Simulation summary

Q: What does r2SCAN give for tetragonal Ba2Ag2TeSF2 [P4mm, no. 99]?
A: The Eg (r2SCAN, no SOC) is 1.79 eV.

Task: estimate the r2SCAN result for RaBi2F8 [C2/m].
Answer: zz component of the Ra electric-field-gradient tensor in its principal axis system 8.56 ×10²¹ V/m², (Vxx − Vyy)/Vzz at the Ra site 0.27, zz component of the Bi electric-field-gradient tensor in its principal axis system 5.89 ×10²¹ V/m², (Vxx − Vyy)/Vzz at the Bi site 0.04, size of the Bi NMR quadrupolar coupling CQ 60.1 MHz and highest nuclear quadrupole resonance frequency of bismuth 10.0 MHz

Q: What does r2SCAN give for CrP [P-6m2]?
A: The perceptual lightness L* is 77, the CIELAB a* (+ red, − green) is -4, the b* is 3 and the CIE 1976 a,b chroma is 5.

Q: What does r2SCAN give for rhombohedral RbCmO2 [R-3m, no. 166]?
A: The energy above the ground-state hull is 0.0 meV per atom, the cohesive energy per atom is 5.27 eV/atom, the ρ is 8.22 g/cc, the total magnetization is 0.00 μB per formula unit and the formation energy E_f calculated with spin–orbit coupling (SOC) is -2.706 eV/atom.

Task: estimate the r2SCAN result for YNbPt6 [P4/mmm].
Answer: unscreened free-electron (Drude) plasma energy 1.94 eV, lowest of the three principal unscreened plasma energies 1.76 eV, lowest bulk plasmon energy 12.88 eV, total solar absorptance of an opaque surface 42 %, light transmittance τv of a 10 nm layer 9 % and width of the hyperbolic region 0.00 eV

Task: estimate the r2SCAN result for tetragonal CaLa2Rh4Ga3 [P-4m2, no. 115].
Answer: La 5d orbital occupancy per atom 1.9, mean energy of the filled lanthanum 5d states measured from the Fermi level -2.59 eV, La 4f orbital occupancy per atom 0.2, mean energy of the filled lanthanum 4f states measured from the Fermi level -1.82 eV, Rh 4d orbital occupancy per atom 8.5 and mean energy of the filled rhodium 4d states measured from the Fermi level -2.36 eV

Q: What does r2SCAN give for cubic Sc6Zn2CN [Fm-3m, no. 225]?
A: The average QTAIM charge of Sc is 1.51 e, the average QTAIM charge of Zn is -2.30 e, the average QTAIM charge of C is -2.39 e and the average QTAIM charge of N is -2.06 e.

Task: estimate the r2SCAN result for orthorhombic Ba3LaY2Cu6O14 [Fmm2, no. 42].
Answer: net magnetization 0.00 μB/atom

Task: estimate the r2SCAN result for monoclinic Zr5NbC6 [C2/m, no. 12].
Answer: C_abs/V of a small sphere in water (400–700 nm) 12 μm²/μm³ and C_abs/V of a small sphere in water (700–1350 nm) 7.3 μm²/μm³

Q: What does r2SCAN give for Ag2AuGa8 [C2/m]?
A: The Ag 4d orbital occupancy per atom is 9.7, the mean energy of the filled silver 4d states measured from the Fermi level is -5.26 eV, the Au 5d orbital occupancy per atom is 9.5, the mean energy of the filled gold 5d states measured from the Fermi level is -5.64 eV, the Ga 4s orbital occupancy per atom is 1.2 and the mean energy of the filled gallium 4s states measured from the Fermi level is -6.11 eV.

Q: What does r2SCAN+rVV10 give for orthorhombic Ba2SrSnO [Imma, no. 74]?
A: The shortest Sr–O distance is 2.62 Å, the shortest Ba–O distance is 2.70 Å and the shortest Sr–Sn distance is 3.60 Å.

Q: What does r2SCAN+rVV10 give for La4BiSbS2 [P2/m]?
A: The electronic density of states at the Fermi level N(EF) is 0.48 per eV per atom.

Task: estimate the r2SCAN result for tetragonal VPd2Ag [P4/mmm, no. 123].
Answer: elastic constant C11 243 GPa, elastic constant C12 64.9 GPa, elastic constant C13 124 GPa, elastic constant C33 195 GPa, elastic constant C44 72.7 GPa and elastic constant C66 24.3 GPa

Task: estimate the r2SCAN+rVV10 result for triclinic PbCeCu2Cl8 [P-1, no. 2].
Answer: ΔEf -1.52 eV/atom

Task: estimate the HSE06 result for K4Ag2AsP [Amm2].
Answer: calculated Eg 1.83 eV

Q: What does r2SCAN give for tetragonal Y2ZrSi2 [P4/mbm, no. 127]?
A: The ΔEf is -0.77 eV/atom.